DFT results

With r²SCAN, we obtain for Ba2IrCuS5O (space group Cm, #8) (remark: doubtful: it includes the strain energy of another functional's geometry) an energy of formation of -1.10 eV/atom.
With HSE06, we obtain for Cr3CoTe4Br4 (space group P1, #1) (remark: doubtful: it includes the strain energy of another functional's geometry) an energy of formation of -0.69 eV/atom.
With r²SCAN, we obtain for Sc4Cu3AgO8 (space group Imm2, #44) an energy of formation of -2.59 eV/atom.
With LDA, we obtain for PbCdSn2Se2S2 (space group C2/m, #12) (remark: doubtful: it includes the strain energy of another functional's geometry) an energy of formation of -0.49 eV/atom.